| Crystal | System | Method | Remark | Infrared band strength per cell for out-of-plane polarisation [km/mol] |
|---|---|---|---|---|
| α-cristobalite SiO2(101) with a single-silanol density of 4.9 nm⁻² | band of the bend of OH bonded to Si (the higher in wavenumber of 2 such; one mode per cell) at the reacting site after the step O-H* + Hf(MeCp)2Me(OMe) → O-Hf(MeCp)Me(OMe)* + MeCpH, 1.6 nm² cell | PBEsol | not checked against measurements; the product may have lower forms | 7.6 |